Computed values

compound & case & method & remark & ΔE$_{r}$ for forming the adsorbed products from the non-interacting reactants [eV] \\
\hline
clean Ru(0001) surface & reaction Ru(tmm)(CO)3 → Ru(tmm)(CO)2* + CO* (Ru(tmm)(CO)3 = tricarbonyl(trimethylenemethane)ruthenium) at a full inhibitor layer of isopropanol (bound by iPrOH → C3H7O* + ½ H2; 3.8 per nm²), 1.57 nm² surface unit cell & rev-vdW-DF2//r2SCAN+rVV10 & not checked against measurements; the inhibitors move aside, over an unknown barrier & -1.47 \\